When ordered Ba0.5Sr0.5NiS3 (space group P-6m2) (1/1 SL) is calculated with MACE-MPA-0 (machine-learned potential), the formation enthalpy is -0.89 eV atom⁻¹.
When ordered Ba2Zn0.5Cd0.5 (space group P4/mmm) (1/1 SL) is calculated with r²SCAN, the volumetric mass density is 4.418 g/cc, the average nearest-neighbor distance ⟨d_NN⟩ is 3.567 angstrom, the lattice constant a is 4.209 angstrom, the cell length c is 15.43 angstrom, the average distance from Zn to its 8 nearest neighbors is 3.531 angstrom and the average distance from Cd to its 8 nearest neighbors is 3.604 angstrom.
When Po3AsP (space group P2/c) (2/2 SL) is calculated with MVS, the calculated electronic band gap is 0.00 eV.
When ordered Sn0.5Si0.5O2 (space group I-4m2) is calculated with LAK, the cell volume per atom is 11.2 A^3/atom.